Cr2OSBr2 [Pmmn, orthorhombic] (at p = 1.5 GPa) was studied in PBEsol+DMFT, where its largest lasting moment of a d shell in the paramagnet equals 3.079 μB and its largest instantaneous moment of a d shell equals 3.256 μB.
Within PBEsol+DMFT, Cu2VGaO4 [P-6m2] (on the lattice of Cu2AlGaO4) is found to have a largest lasting moment of a d shell in the paramagnet of 1.731 μB, a largest instantaneous moment of a d shell of 2.110 μB and a mass enhancement of the quasiparticles of 4.592.